Simulation summary

We ran DFT (PBEsol) on AlCo2NiPt2 [C2/m, no. 12] and found that its incompressibility is 225 GPa.

We ran r2SCAN meta-GGA on the (001) facet of Co4Ge6Zr [I-42m, no. 121] (12.8 Å slab) and found that its specific surface energy is 1.26 J/m^2.